DFT results

MoNbTe4, sheet, on the lattice of MoReTe4 | DFT-PBEsol | avg. NN distance r_NN: 2.727 Å | thickness t measured between outermost atomic centres: 3.826 Å | average Nb-site bond length (8 nearest neighbors): 2.905 Å
ZnPdTi₂ (P4/mmm), +2% biaxial (001) strain at constant perpendicular cell length | DFT-PBEsol | avg. NN distance r_NN: 2.737 Å | minimum first-shell distance around Zn: 2.735 Å | maximum distance from Zn to its first-shell neighbors: 3.263 Å
WNbS₃Te (Pmm2), under uniaxial strain of +2.4% in the [001] direction, other dimensions fixed | PBE+D3(BJ) | avg. NN distance r_NN: 2.477 Å | minimum first-shell distance around Te: 2.724 Å | maximum distance from Te to its first-shell neighbors: 2.791 Å
ZrMgO₃ (Cm), -3.6% biaxial (001) strain at constant perpendicular cell length | DFT-r2SCAN | avg. NN distance r_NN: 1.985 Å | minimum first-shell distance around Zr: 1.957 Å | maximum distance from Zr to its first-shell neighbors: 2.254 Å
BeO (P42/mnm), +2% biaxial strain in the (001) plane, other dimensions held | DFT-PBEsol | avg. NN distance r_NN: 1.635 Å | minimum first-shell distance around O: 1.635 Å | maximum distance from O to its first-shell neighbors: 1.698 Å
Ir₆WNb (P-6m2), under uniaxial strain of +2% in the [0001] direction, other dimensions fixed | DFT-PBEsol | avg. NN distance r_NN: 2.729 Å | minimum first-shell distance around Ir: 2.703 Å | maximum distance from Ir to its first-shell neighbors: 2.799 Å
WSeO6 (P4mm), on the lattice of WMoO6 | DFT (LDA) | avg. NN distance r_NN: 1.781 Å | average Se-site bond length (5 nearest neighbors): 1.803 Å
GeHf2O6 (C222), +1.5% biaxial strain in the (100) plane, other dimensions held | DFT-PBE | avg. NN distance r_NN: 1.852 Å | minimum first-shell distance around Ge: 1.770 Å | maximum distance from Ge to its first-shell neighbors: 1.770 Å
1T-HfSe₂ (P-3m1), +1.2% shear, axes [11-20] and [0001] | PBE+D3(BJ) | avg. NN distance r_NN: 2.668 Å | minimum first-shell distance around Se: 2.668 Å | maximum distance from Se to its first-shell neighbors: 2.670 Å
HfZr₂CN₂ (I4/mmm), in the unit cell of Ti₂HfCN₂ | DFT-PBEsol | avg. NN distance r_NN: 2.144 Å | average Zr-site bond length (6 nearest neighbors): 2.182 Å
GeSi3O8 (C2), +4.5% biaxial strain in the (001) plane, other dimensions held | DFT-PBE | avg. NN distance r_NN: 1.649 Å | minimum first-shell distance around Si: 1.631 Å | maximum distance from Si to its first-shell neighbors: 1.649 Å
Co₃RuSi₈ (R-3m), +2.4% biaxial (0001) strain at constant perpendicular cell length | DFT-r2SCAN | avg. NN distance r_NN: 2.319 Å | minimum first-shell distance around Co: 2.258 Å | maximum distance from Co to its first-shell neighbors: 2.360 Å
ordered Hf₀.₂₅Zr₀.₇₅O₂ (P-4m2), under uniaxial strain of +2% in the [110] direction, other dimensions fixed | DFT-PBEsol | avg. NN distance r_NN: 2.080 Å | minimum first-shell distance around Zr: 2.082 Å | maximum distance from Zr to its first-shell neighbors: 2.083 Å
Al₄Ni₃Co (R-3m), +3% biaxial (0001) strain at constant perpendicular cell length | DFT-PBEsol | avg. NN distance r_NN: 2.458 Å | minimum first-shell distance around Co: 2.467 Å | maximum distance from Co to its first-shell neighbors: 2.534 Å
PdSbI (Pca2₁), -4.5% biaxial (001) strain at constant perpendicular cell length | PBE+D3(BJ) | avg. NN distance r_NN: 2.650 Å | minimum first-shell distance around I: 2.716 Å | maximum distance from I to its first-shell neighbors: 3.066 Å
AsAl2BN4 (Pm), +1.5% biaxial strain in the (001) plane, other dimensions held | DFT-PBE | avg. NN distance r_NN: 1.778 Å | minimum first-shell distance around N: 1.528 Å | maximum distance from N to its first-shell neighbors: 2.089 Å
CuGeO₂ (P4/nmm), in the unit cell of SnGeO₂ | rVV10 | avg. NN distance r_NN: 2.039 Å | average Cu-site bond length (4 nearest neighbors): 1.929 Å
Sn₂AuCu₂In (I4mm), in the unit cell of AgCu₂AuSn₂ | DFT-PBEsol | avg. NN distance r_NN: 2.681 Å | average In-site bond length (10 nearest neighbors): 2.847 Å
TiVSi2 (Immm), +3% uniaxial strain along [001], other dimensions held | DFT-PBEsol | avg. NN distance r_NN: 2.558 Å | minimum first-shell distance around Ti: 2.582 Å | maximum distance from Ti to its first-shell neighbors: 2.837 Å
MoTaTe₄, two-dimensional crystal | DFT-PBE | avg. NN distance r_NN: 2.759 Å | thickness t measured between outermost atomic centres: 3.785 Å | unit-cell edge length a: 3.613 Å | b: 6.251 Å | average Te-site bond length (3 nearest neighbors): 2.779 Å
Pb3Si5 (Pmm2), +2% biaxial strain in the (001) plane, other dimensions held | DFT-r2SCAN | avg. NN distance r_NN: 2.537 Å | minimum first-shell distance around Si: 2.434 Å | maximum distance from Si to its first-shell neighbors: 2.701 Å
SnCdO₂ (P4mm), in the unit cell of ZnSnO₂ | PBE+D3(BJ) | avg. NN distance r_NN: 2.199 Å | average Cd-site bond length (4 nearest neighbors): 2.243 Å
CdZnSe2 (P3m1), on the lattice of CdZnS2 | DFT-r2SCAN | avg. NN distance r_NN: 2.415 Å | average Se-site bond length (4 nearest neighbors): 2.448 Å
W₂Ta₃C₅ (R-3m), +5.4% shear, axes [1-100] and [11-20] | DFT-PBEsol | avg. NN distance r_NN: 2.160 Å | minimum first-shell distance around C: 2.135 Å | maximum distance from C to its first-shell neighbors: 2.256 Å
MoSiC₂ (P6₃mc), +2% biaxial (0001) strain at constant perpendicular cell length | DFT-PBE | avg. NN distance r_NN: 1.964 Å | minimum first-shell distance around Si: 1.920 Å | maximum distance from Si to its first-shell neighbors: 1.972 Å
Ge3Si3N8 (Pm), +1.5% uniaxial strain along [100], other dimensions held | DFT-PBEsol | avg. NN distance r_NN: 1.778 Å | minimum first-shell distance around N: 1.743 Å | maximum distance from N to its first-shell neighbors: 1.861 Å
TaS₂, two-dimensional crystal, +2% equibiaxial in-plane strain | DFT-PBE | avg. NN distance r_NN: 2.493 Å | thickness t measured between outermost atomic centres: 3.004 Å | minimum first-shell distance around Ta: 2.493 Å | maximum distance from Ta to its first-shell neighbors: 2.493 Å
CrPb₂Tl₂O₆ (I4/mmm), in the unit cell of Tl₂Pb₂CuO₆ | DFT-PBE | avg. NN distance r_NN: 2.223 Å | average Cr-site bond length (4 nearest neighbors): 1.916 Å
K₂SiF₆ (Fm-3m), +1% biaxial (111) strain at constant perpendicular cell length | DFT (LDA) | avg. NN distance r_NN: 1.936 Å | minimum first-shell distance around K: 2.775 Å | maximum distance from K to its first-shell neighbors: 2.792 Å
VAlSe₄, two-dimensional crystal | DFT-PBEsol | avg. NN distance r_NN: 2.477 Å | thickness t measured between outermost atomic centres: 3.066 Å | unit-cell edge length a: 3.332 Å | b: 6.098 Å | average Se-site bond length (3 nearest neighbors): 2.498 Å
ordered In₀.₅Al₀.₅As (P-4m2), in the unit cell of InAlP₂ | DFT-PBEsol | avg. NN distance r_NN: 2.420 Å | average As-site bond length (4 nearest neighbors): 2.456 Å
Sn₂Cu₃Co₃ (Pmm2), under uniaxial strain of -2.25% in the [010] direction, other dimensions fixed | DFT-PBEsol | avg. NN distance r_NN: 2.535 Å | minimum first-shell distance around Co: 2.510 Å | maximum distance from Co to its first-shell neighbors: 2.771 Å